Ti5Co4Al (101) surface (P4/mmm, No. 123), 11.3 Å thick layer
functional: DFT-PBEsol
surface energy: 2.47 J/m²

MgPdGa (Pnma), (010) surface, 4.2 Å film
functional: DFT-PBEsol
surface energy: 1.21 J/m²

PtAu5 (010) surface (Cmmm, No. 65), 6.0 Å thick layer
functional: PET-OMat-S (machine-learned potential)
surface energy: 0.94 J/m²

CsCo2S2 (100) surface (I4/mmm, No. 139), 5.6 Å thick layer
functional: DFT-PBEsol
surface energy: 0.66 J/m²

Ca2BiF (P21/c), (001) surface, 6.9 Å film
functional: r²SCAN+SOC
remark: doubtful: it includes the strain energy of another functional's geometry
surface energy: 0.44 J/m²

FePtCu (100) surface (Imm2, No. 44), 6.7 Å thick layer
functional: DFT-HSE06
remark: doubtful: it includes the strain energy of another functional's geometry
surface energy: 1.80 J/m²

Zr3GeO (110) surface (Cmcm, No. 63), 10.1 Å thick layer
functional: vdW-DF2
remark: doubtful: it includes the strain energy of another functional's geometry
surface energy: 1.44 J/m²

SrVZnF6 (11-20) surface (P312, No. 149), 8.1 Å thick layer
functional: DFT-r2SCAN
surface energy: 0.70 J/m²

Ag2TeS (Cmc21), (100) surface, 8.9 Å film
functional: DFT-HSE06
remark: doubtful: it includes the strain energy of another functional's geometry
surface energy: 0.22 J/m²

magnesium selenite (100) surface (Pnma, No. 62), 8.8 Å thick layer
functional: DFT-HSE06
surface energy: 0.58 J/m²

Au2Zn2In (100) surface (P4/mbm, No. 127), 7.8 Å thick layer
functional: PET-OMat-S (machine-learned potential)
surface energy: 0.60 J/m²

SnSi8C (Cm), (010) surface, 3.7 Å film
functional: PET-MAD-S 1.6 (machine-learned potential)
surface energy: 1.03 J/m²

BaAg2GaGe (100) surface (P4/nmm, No. 129), 9.1 Å thick layer
functional: PBEsol+D3(BJ)
remark: doubtful: it includes the strain energy of another functional's geometry
surface energy: 1.23 J/m²

β-RbCO2 (010) surface, 22.6 Å thick layer
functional: DFT-PBEsol
surface energy: 1.40 J/m²

ordered In0.8Ga0.2As0.2Sb0.8 (010) surface (Imm2, No. 44), 9.0 Å thick layer
functional: DFT-HSE06
remark: doubtful: it includes the strain energy of another functional's geometry
surface energy: 0.43 J/m²

Y3NiIn3Sn2 (10-10) surface (P-62m, No. 189), 13.0 Å thick layer
functional: DFT-PBEsol
surface energy: 0.88 J/m²